## Sr2Bi2O2S3 (C2/m)
HSE06 with spin–orbit coupling results
undoped Seebeck coefficient along the best-conducting direction at 900 K: -414 μV/K
thermoelectric power of the undoped crystal along its second-best conducting axis at 900 K: 888 μV/K
undoped Seebeck coefficient along the third-best conducting direction at 900 K: 936 μV/K

## PbHfS₃ (Pnma, no. 62)
HSE06 with spin–orbit coupling results
intrinsic Seebeck coefficient along the a axis at 900 K: -375 μV/K
intrinsic Seebeck coefficient along the b axis at 900 K: -233 μV/K
undoped thermopower at 900 K with ∇T along c: 1006 μV/K